Calculated properties

compound	space group	method	result
BrGd3O4	Cmcm, #63	DFT (r2SCAN)	computed bandgap energy 4.52 eV
Ge4Rh4Zr3	Immm, #71	DFT (r2SCAN)	Zr-4d N(EF) per eV per Zr atom 0.71; Rh-4d N(EF) per eV per Rh atom 0.54; Ge-4s N(EF) per eV per Ge atom 0.015; Ge-4p N(EF) per eV per Ge atom 0.28